First-principles data

VF3 (Pnma) by GAM -> magnetic moment 0.50 μB per atom
TiNb2Mn3 (P4/mmm), (110) surface, 4.2 Å film by r2SCAN (remark: doubtful) -> magnetic moment 0.84 μB per atom
Ni6ErYSi4 (P6/mmm) by PBEsol (remark: not the ground state) -> magnetic moment 0.23 μB per atom
Ta2RuCo2Ni3 (Amm2) by HSE06 -> magnetic moment 0.28 μB per atom
UAs (Pm-3m) by PBEsol -> magnetic moment 1.32 μB per atom
Cu8Fe (I4/mmm) by PBEsol (remark: not the ground state) -> magnetic moment 0.31 μB per atom
NiPtFe4(1 1 0) surface (Pmmm), 6.2 Å slab by PBEsol (remark: doubtful) -> magnetic moment 2.06 μB per atom
SnCo8(1 0 1) surface (I4/mmm), 9.7 Å slab by r2SCAN+rVV10 -> magnetic moment 1.63 μB per atom
MgMnAu2 (P4/mmm), (110) surface, 4.5 Å film by r2SCAN -> magnetic moment 1.14 μB per atom
NdN (Fm-3m) by LDA+U -> magnetic moment 1.50 μB per atom; vs expt.: saturation moment per atom 1.55 μB (NaCl type, 0 K)
CrThS3(0 0 1) surface (Pnma), 11.7 Å slab by r2SCAN (remark: not the ground state) -> magnetic moment 0.80 μB per atom
Zn7Ti3Sc3 (R3m) by r2SCAN -> magnetic moment 0.42 μB per atom
PtNi, (001) film, thickness ~8 Å, Co replacing the outermost Ni atoms by r2SCAN -> magnetic moment 0.97 μB per atom
FePd2Ni6 (C2/m), (100) surface, 10.2 Å film by vdW-DF-cx -> magnetic moment 0.84 μB per atom
FeCo4 (P-3m1), (0001) surface, 20.2 Å film by r2SCAN -> magnetic moment 1.99 μB per atom
CoRb2F4(0 0 1) surface (I4/mmm), 20.5 Å slab by BLYP -> magnetic moment 0.43 μB per atom
FeCoSi (P-62m), (10-10) surface, 10.1 Å film by HSE06 (remark: doubtful: the run may have ended in a false, metastable or unconverged electronic or spin state) -> magnetic moment 1.23 μB per atom
GaAl3IrCo3 (Pmmm) by r2SCAN -> magnetic moment 0.10 μB per atom
MnPd3S4 (P42/m) by PBEsol -> magnetic moment 0.46 μB per atom
MnLaSbO6(11-20) surface (P312), 10.2 Å slab by vdW-DF-cx -> magnetic moment 0.33 μB per atom
CoIrTi4 (P4/mmm) by BLYP -> magnetic moment 0.03 μB per atom
Co3B(1 0 0) surface (Pnma), 10.2 Å slab by HSE06 -> magnetic moment 1.31 μB per atom
Cu3FeSb4Te4 (Pm) by PBEsol (remark: not the ground state) -> magnetic moment 0.21 μB per atom
NiPdFe2 (I4/mmm) by r2SCAN -> magnetic moment 1.75 μB per atom